a-HfO2 with a surface OH coverage of 6.7 per nm², reaction O-H* + Hf(MeCp)2Me2 → O-Hf(MeCp)Me2* + MeCpH (Hf(MeCp)2Me2 = dimethylbis(methylcyclopentadienyl)hafnium) at a full inhibitor layer of bis(dimethylamino)dimethylsilane (bound by SiMe2(NMe2)2 + H* → SiC4H12N* + C2H7N; 1.7 per nm²), less one molecule per cell,, lateral cell area: 1.19 nm² by ωB97M-V//r2SCAN+rVV10 (remark: not checked against measurements; a surface atom is drawn up, over an unknown barrier; one patch of a glass that a learned potential made) => reaction energy (from the separated reactants to the adsorbed products) -0.10 eV, reaction energy (from the separated reactants to the separated products) 0.82 eV
SiO2 on diamond(111), O atom (bonded to 2 Si at 1.60 Å with an angle of 153°; 4.9 Å into the amorphous SiO2 from the interface) in a stack by PBEsol ΔSCF on HSE06 geometries (remark: atoms' shifts narrowly missed their lab check; one small model of the interface) => core-level O 1s binding-energy shift (relative to the mean line inside the amorphous SiO2) -0.02 eV, initial-state part of the O 1s shift (relative to the mean line inside the amorphous SiO2) -0.04 eV, final-state (screening) part of the O 1s shift (relative to the mean line inside the amorphous SiO2) 0.02 eV
monoclinic P21/c ZrO2 doped with 3.12% C on the cation sites, fully relaxed Zr31CO64 supercell, one special quasi-random structure by HSE06 hybrid DFT (remark: not checked against measurements) => shortest edge of the pseudocubic cell 5.165 Å, middle edge of the pseudocubic cell 5.185 Å, longest edge of the pseudocubic cell 5.329 Å
Cl_O defect in a-In-Ga-Zn-O with a cation ratio of In:Ga:Zn = 2:1:1, site: O, original coordination: 2 Zn (1.99, 2.02 Å) + 2 In (2.15, 2.17 Å), Fermi level: CBM, reference states: ½Cl2 and ½O2 by HISS (remark: a learned potential made the glass; not checked against measurements; one site in one model; includes a lasting rearrangement of the glass) => formation energy (charge -1) 2.51 eV